Computed values

We ran PBEsol+U on trirutile copper(II) tantalate and found that its largest local magnetic moment (spin contribution) is 0.738 Bohr magnetons.

We ran PBEsol+SOC on FrCrSe2 (space group No. 166) and found that its largest local magnetic moment (spin contribution) is 3.061 Bohr magnetons and its highest atom-resolved orbital moment mL in absolute value is 0.004 Bohr magnetons.

We ran GAM on MnAl2PbO6 (space group R3) (remark: not the ground state) and found that its largest local magnetic moment (spin contribution) is 3.319 Bohr magnetons.

When Y2MnZrS6 (space group No. 146) (-1.6% (10-10) biaxial strain) is calculated with DFT (PBEsol), the largest local magnetic moment (spin contribution) is 4.132 Bohr magnetons, the elastic strain energy is 3.125 meV per atom and the mean in-plane stress (negative in compression) is -1.359 GPa.

We ran rVV10 on C12H20CoN2O12 (space group No. 12) (under an applied pressure of 1.5 GPa) and found that its largest local magnetic moment (spin contribution) is 2.604 Bohr magnetons.

When Fe2InGa3Se8 (space group No. 5) (in the ferromagnetic phase) is calculated with hybrid DFT (HSE06), the largest local magnetic moment (spin contribution) is 3.489 Bohr magnetons.

When Sr2Cu2Cr2TeS5 (space group Pm) is calculated with DFT (LDA), the largest local magnetic moment (spin contribution) is 2.767 Bohr magnetons.

We ran DFT (r2SCAN) on Ba2UCrO6 (space group No. 123) (ordering with P4/mmm symmetry, 33% of pairs unlike) and found that its largest local magnetic moment (spin contribution) is 2.793 Bohr magnetons.

When Pb4MnSe2Te3 (space group I4mm) (+2.4% biaxial strain in the (001) plane, other dimensions held) is calculated with r²SCAN+rVV10 (remark: not the ground state), the largest local magnetic moment (spin contribution) is 4.591 Bohr magnetons, the elastic strain energy is 12.78 meV per atom and the mean in-plane stress (negative in compression) is 2.620 GPa.

We ran DFT (PBEsol) on CrOF2 (space group C2/c) and found that its largest local magnetic moment (spin contribution) is 1.952 Bohr magnetons.

We ran hybrid DFT (HSE06) on Mn2TaNbO8 (space group P2) and found that its largest local magnetic moment (spin contribution) is 3.753 Bohr magnetons.

We ran TASK on ScHfCoZn (space group No. 99) (in the ferromagnetic phase) (remark: doubtful) and found that its largest local magnetic moment (spin contribution) is 1.347 Bohr magnetons.